Computed values

With DFT-r2SCAN, we obtain for AlCo2Sc2 (Immm, orthorhombic) a lattice constant a of 3.935 Å, a lattice constant b of 5.221 Å, a lattice constant c of 7.627 Å, a density of 4.976 g/cm³ and a mean distance to the nearest neighbour of 2.484 Å.
Calculations on NiPtF2 (R-3m, rhombohedral) (+3.6% biaxial strain in the (0001) plane) with r²SCAN+rVV10 yield a lattice constant a of 2.847 Å, a lattice constant c of 25.26 Å, a density of 8.195 g/cm³, a mean distance to the nearest neighbour of 2.191 Å, a shortest distance from F to its first shell of neighbours of 1.973 Å and a longest distance from F to its first shell of neighbours of 1.973 Å.